r2SCAN+rVV10 run on KBiCl6 (P1) finished: calculated minimum vertical gap between the valence and conduction bands = 2.36 eV, calculated band gap in the presence of spin-orbit coupling = 2.17 eV